DFT results

With VASP (PBE), we obtain for 3C-SiC:NV⁻ with one back C at an applied strain of (+2, +2, 0)% a zero-field splitting parameter D of 1829 MHz, a transverse zero-field splitting E of 402 MHz and a ¹³C isotropic hyperfine constant a at the C1 site of 41.1 MHz.

Calculations on 3C-SiC:NV⁻ with one back C at an applied strain of (+0.2, −1.8, 0)% with VASP (PBE) yield a zero-field splitting parameter D of 2090 MHz, a transverse zero-field splitting E of 374 MHz, a ¹³C isotropic hyperfine constant a at the C1 site of 43.3 MHz and an anisotropic component b of the hyperfine interaction with ¹³C at C1 of 28.6 MHz.

With our DFT code (PBE, 216 sites), we obtain for the NV⁻ colour centre with a pair of back-position Ge atoms in diamond strained by (−2, −2, +2)% a zero-field splitting parameter D of 2455 MHz and an anisotropic component b of the hyperfine interaction with ¹³C at C1 of 24.3 MHz.